First-principles data

According to HSE06 + spin-orbit coupling, the junction between Zn0.875Mg0.125O and Zn0.8125Cd0.1875O on ZnO(0001) (remark: this method failed a lab check: barrier for holes) has a hole barrier from the first layer into the second of -0.201 eV.
At the a dielectric-dependent hybrid + spin-orbit coupling level, the junction between LaGaO3 and NaTaO3 on SrTiO3(001) shows a hole barrier from the first layer into the second of 0.217 eV, a theoretical first layer's gap of 5.78 eV and a theoretical second layer's gap of 4.45 eV.
At the a dielectric-dependent hybrid + spin-orbit coupling level, the junction between Y0.5La0.5InO3 and Pb0.5Sr0.5SnO3 on Pb0.5Sr0.5SnO3(001) shows a hole barrier from the first layer into the second of -0.286 eV, a theoretical first layer's gap of 4.78 eV and a theoretical second layer's gap of 3.29 eV.
According to a dielectric-dependent hybrid + spin-orbit coupling, the junction between NaNb0.25Ta0.75O3 and Ba0.5Ca0.5Sn0.75Ge0.25O3 on NaNb0.25Ta0.75O3(001) has a hole barrier from the first layer into the second of 0.208 eV, a theoretical first layer's gap of 4.14 eV and a theoretical second layer's gap of 4.12 eV.